With r2SCAN+rVV10, we obtain for a C atom (in C4H11NSi; bonded to H, N and C) of the adsorbed product of the step N-SiH2(NEt2)* + H → N-SiH2(NEtCHMe)* + H2 (earlier: SiH2(NEt2)2 binds at N-H and loses NEt2 as HNEt2) on (0001)-oriented β-Si3N4 with surface concentrations of 6.0 × 10¹⁴ NH2/cm² and 6.0 × 10¹⁴ NH/cm² (adsorbate coverage of 0.67 per nm²) (remark: the product may have lower forms) a length of the C–H bond of 1.08 Å, a length of the C–N bond of 1.40 Å, a bonded C–C distance of 1.49 Å and a vertical distance above the highest heavy atom of the adsorbate-free surface of 3.1 Å.

With HSE06, we obtain for the O site occupied by F in a stack of amorphous SiO2 between two Mo(110) contacts with an extra 1.8 O per nm² (2-fold Si-coordinated site in a-SiO2, 9.1 Å from the electrode's outermost plane at interface 1, 8.9×10¹³ cm⁻²) (remark: one site in one model; includes a wider rearrangement of the stack; a lone defect's would differ; not checked against measurements) a formation energy at the Fermi energy of the electrode, using F2 and O2 molecules as chemical potential references of 2.32 eV.

With r²SCAN, we obtain for an interstitial O atom at the asymmetrical (3 -4 0)/(2 -11 10) boundary of a Σ75 (52.2°) bicrystal of CsCl-type NiAl (site ranked 73 of 141 by stability with a machine-learned interatomic potential (1 = most stable), 0.81 solute atoms/nm²) (remark: not checked against measurements; it moved off that site as it relaxed; may depend on the cell's size) an energy of segregation from the most favourable site in bulk NiAl (negative if exothermic) of -1.55 eV.

With transition-state theory on optB88-vdW//r2SCAN+rVV10, we obtain for the reaction Ru(chd)(CO)2* + H2 → Ru(chd)(CO)(H2)* + CO on methylated amorphous SiO2 (a model of SiOCH), with 2.8 Si-CH3 and 1.4 OH per nm², carrying the product of Ru(chd)(CO)3 → Ru(chd)(CO)2* + CO (1.45 nm² cell, gas at 10 Pa) (remark: not checked against measurements; an approximate top, which may be no true saddle; an unconfirmed saddle; one patch of a glass that a learned potential made; the slab may have a lower form; with estimated vibrations) a lg(k/s⁻¹) for the reaction starting from the adsorbed state, 250 °C of -4.7.

Calculations on CF2/Si(100)-(2×1)-F (one F bonded to each dimer atom) (adsorbed without dissociation, 0.85/nm²) with r2SCAN+rVV10 (remark: at best metastable, as a reacted form is lower in r2SCAN+rVV10) yield a total Bader charge summed over the adsorbate atoms, net of nuclear charge of 0.04 e and an E_vac(after adsorption) − E_vac(before adsorption) of -0.36 eV.

Calculations on the band of the Al-O stretch of OH bonded to Al (mixed with the motion of the slab's own bonds; 8 modes per cell) on AlN(0001), with OH on three in four of the top Al atoms and H2O on the rest (1.0 nm² cell) with r2SCAN+rVV10 (remark: the slab has an unscreened polarization field; noisy force constants) yield a position of the band's lowest-lying mode in the harmonic approximation of 692 cm^-1 and a highest harmonic normal-mode frequency within the band of 739 cm^-1.

With HSE06 + Boltzmann transport with a constant relaxation time, we obtain for Li2AuTl [F-43m] (r2SCAN structure) (remark: the same calculation in r2SCAN missed its lab check on Hall coefficients for a constant mean free path; the lattice has imaginary phonons at 295 K in one or more functionals) an ordinary low-field Hall coefficient RH at 295 K (negative for electrons) of 1.27 ×10⁻¹⁰ m³/C.

Calculations on the gas-phase reaction BMe(OH)2 → BMe(OH) + OH with a collision-limit estimate on ωB97M-V//PBE0-D3(BJ) (remark: not checked against measurements) yield a log10(k∞,max/s⁻¹) at 200 °C of -49.9, a log10(k∞,max/s⁻¹) at 300 °C of -37.9 and a log10(k∞,max/s⁻¹) at 400 °C of -29.6.